Calculated properties

hydroxylated monoclinic HfO2(-111), with 2.3 terminal OH and 2.3 bridging OH per nm², C atom (in C13H17HfO; bonded to 3 H and C; one of 2 alike) of the adsorbed product of the step O-H* + Hf(MeCp)2Me(OMe) → O-Hf(MeCp)2(OMe)* + CH4, coverage 0.76 per nm² | PBEsol ΔSCF on r2SCAN+rVV10 geometries (remark: not checked against measurements; the product may have lower forms) | core-level C 1s binding-energy shift (relative to C bonded to 3 H and C in gaseous Hf(MeCp)2Me(OMe)) -0.30 eV
silanol-terminated SiO2 (α-cristobalite, (101) face) with 4.9 single ≡Si–OH sites per nm², C atom (in a molecule with no bond to the surface; bonded to 2 H, O and C; one of 3 alike) of intact adsorbed Sb(OEt)3, adsorbed at an areal density of 0.61/nm² | PBEsol ΔSCF on r2SCAN+rVV10 geometries (remark: not checked against measurements; less sure, as electrons probably drifted into a level that the hole pulls down) | core-level C 1s binding-energy shift (relative to C bonded to 2 H, O and C in gaseous Sb(OEt)3) 0.16 eV
hydroxyl-terminated α-Al2O3(0001) at a bridging OH coverage of 15.3 nm⁻², C atom (in a molecule with no bond to the surface; bonded to 4 C; C-C 1.53 to 1.54 Å) of intact adsorbed 2,2,6,6-tetramethyl-3,5-heptanedione (enol), adsorbed at an areal density of 0.73/nm² | r2SCAN ΔSCF on r2SCAN+rVV10 geometries (remark: not checked against measurements) | core-level C 1s binding-energy shift (relative to C bonded to 4 C in gaseous Hthd, 1.53, 1.53, 1.54 and 1.54 Å from its heavy neighbours) -0.49 eV | initial-state part of the C 1s shift (relative to C bonded to 4 C in gaseous Hthd, 1.53, 1.53, 1.54 and 1.54 Å from its heavy neighbours) 0.21 eV | final-state (screening) part of the C 1s shift (relative to C bonded to 4 C in gaseous Hthd, 1.53, 1.53, 1.54 and 1.54 Å from its heavy neighbours) -0.70 eV